{"compound": "Hf0.5Zr0.5O2:Al (Pca2₁, 6.25% cation-site substitution, 1.56% of O sites vacant for charge balance)", "system": "(111) film, equibiaxial strain +1%, one SQS realization, cell contents Hf15Zr15Al2O63", "method": "LDA", "remark": "not checked against measurements", "average low-frequency dielectric constant at constant strain": 25.6, "static dielectric constant normal to the film at fixed strain": 27.0, "mean high-frequency relative permittivity": 5.21, "εa at fixed strain (static, long axis)": 20.8, "clamped static relative permittivity along b": 26.4, "κ along the polar axis c (static, fixed strain)": 29.7}
{"compound": "Si(111) with a monolayer of hydrogen (one H bound to each top Si)", "system": "reaction Si-H* + ZrCl4 → Si-ZrCl3* + HCl (ligand exchange on a hydrogen-ended surface), periodic cell with a 1.15 nm² cross section", "method": "transition-state theory on HSE06-D3(BJ)//r2SCAN+rVV10 with a CCSD(T) cluster correction", "remark": "not checked against measurements", "decadic logarithm of the rate of passage over the barrier (s⁻¹ per empty site) starting from gas at 1 Torr and 100 °C": -20.1, "decadic logarithm of the rate of passage over the barrier (s⁻¹ per empty site) starting from gas at 1 Torr and 200 °C": -15.6, "decadic logarithm of the rate of passage over the barrier (s⁻¹ per empty site) starting from gas at 1 Torr and 300 °C": -12.5, "decadic logarithm of the rate of passage over the barrier (s⁻¹ per empty site) starting from gas at 1 Torr and 400 °C": -10.4, "common logarithm of the rate coefficient in s⁻¹ for reaction from the adsorbed state at T = 100 °C": -15.1, "common logarithm of the rate coefficient in s⁻¹ for reaction from the adsorbed state at T = 200 °C": -9.3}
{"compound": "low-density amorphous InGaZnO4 (5.53 g/cm³)", "system": "O atom (bonded to 2 In and 1 Ga at 1.83 to 2.18 Å), non-defective cell, melt-quench realization 7", "method": "LAK on r2SCAN geometries", "remark": "such values missed their lab check; a learned potential made the glass", "¹⁷O quadrupole coupling constant (C_Q) [MHz]": 4.13}
{"compound": "β-Si3N4 (0001) with surface densities of 6.0 nm⁻² for NH2 and 6.0 nm⁻² for NH", "system": "Cl atom (in Cl2Si; bonded to Si; one of 2 alike) of the adsorbed product of the step N-SiCl3* + H → N-SiCl2* + HCl (earlier: SiCl4 binds at N-H and loses Cl as HCl), θ = 0.67 nm⁻²", "method": "r2SCAN+rVV10", "remark": "the product may have lower forms", "d_Cl-Si [Å]": 2.07, "z − z(top heavy atom of the adsorbate-free surface) [Å]": 2.6}
{"compound": "reaction Ru(chd)(CO)3* → Ru(CO)3* + chd* on Ru(10-11)", "system": "chd: 1,3-cyclohexadiene", "method": "harmonic transition-state theory on r2SCAN+rVV10//rev-vdW-DF2", "remark": "the same calculation in rev-vdW-DF2 missed its lab check on barriers; a ligand is bound by another atom than usual; the saddle has no imaginary mode on a rigid slab; the barrier may be too low, as DFT didn't follow the whole path; an earlier saddle may be higher", "log10 of the reverse reaction rate per site in s⁻¹ at unit coverages and 300 °C": 6.4}
{"compound": "Al3Zr", "space_group": "I4/mmm", "system": "antisite disorder, D023 structure, long-range order parameter 0.00, where 1 is ordered and 0 random", "method": "PBEsol", "remark": "the lattice partly rebuilt itself on relaxing; a cell changed shape, which a film might not allow", "rms displacement u_rms of atoms from their lattice sites [Å]": 0.54, "largest principal strain against the perfect crystal at equal volume (in any cell, uncertain by up to 2 points) [%]": 10.8}
{"compound": "CrO2Cl2/Cu(111), clean surface", "system": "non-dissociative adsorption, θ = 1.14 nm⁻²", "method": "vdW-DF2", "closest bonding distance of adsorbate O to surface Cu [Å]": 2.04}
{"compound": "polar orthorhombic Hf0.5Zr0.5O2 (space group Pca2₁)", "system": "one Hf16Zr16O64 quasi-random supercell as a single-domain (101) film, equibiaxial strain of +1%, Voigt axes set with 1 on the long axis and 3 on the polarization vector counted from the fluorite structure", "method": "r2SCAN+rVV10", "frozen-ion piezoelectric stress coefficient e33 [C/m2]": 0.64, "e33^int [C/m2]": -2.11, "C33 (clamped-ion) [GPa]": 433}
{"compound": "the first transition state in the aqueous cleavage of the Ge-H bond of Ge(OH)3-H by F⁻", "system": "3 further explicit waters, etchant at 1 mol/L, associative path; at this point: Ge-F forms", "method": "B3LYP-D4/C-PCM", "Ge-H bond distance (bond to the leaving group) [Å]": 1.521, "imaginary-mode frequency νi (magnitude) [1/cm]": 90, "d(Ge–F) of the forming bond [Å]": 2.503, "angle between the incoming and leaving groups at the reaction center [deg]": 77}
{"compound": "a-In–Ga–Zn–O with cation ratio In:Ga:Zn = 2:1:2", "system": "In atom (neighbours O at 2.12, 2.16, 2.18, 2.19, 2.20 and 2.24 Å; nearest metal In at 3.14 Å; 5.31 Å from the defect) at an O vacancy (charge +1; the missing O was bonded to 1 In and 3 Zn; nearest metals In at 2.2 Å, Zn at 2.2 Å, Zn at 2.3 Å, Zn at 2.5 Å and Zn at 3.7 Å)", "method": "LAK on r2SCAN geometries", "remark": "a learned potential made the glass; it may ionize in a larger cell; this form is never the stable one in HSE06", "site-projected s spin magnetisation (PAW sphere) [electrons]": 0.003, "l = 1 projected spin population in the atom's PAW augmentation sphere [electrons]": 0.000, "local d spin magnetization in the PAW sphere [electrons]": 0.000}
{"compound": "cubic W (tungsten)", "space_group": "Im-3m, no. 229", "system": "randomly placed interstitial O atoms, concentration of 12.0 per 100 host sites, no thermal vibrations, isotropic average", "method": "LDA + Kubo-Greenwood on PBEsol geometries", "remark": "not checked against measurements; spin-orbit coupling, which is left out, would probably raise it; not fully relaxed", "residual resistivity ρ0 [uOhm cm]": 87.9, "residual electrical resistivity normalized by defect concentration [μΩ cm per % of sites]": 7.3}
{"compound": "amorphous indium-gallium oxide (1:1 In:Ga)", "system": "O atom (bonded to 2 In and 2 Ga; to 2 In and 1 Ga without the defect; 2.65 Å from the defect) at interstitial H (charge -1; as H on metal; nearest metals In at 1.9 Å, In at 2.3 Å, In at 2.7 Å, In at 3.2 Å and Ga at 3.4 Å)", "method": "HSE06 on r2SCAN geometries", "remark": "such values missed their lab check; a learned potential made the glass; usually not the lowest form at this charge", "¹⁷O quadrupole coupling constant (C_Q) [MHz]": -2.10}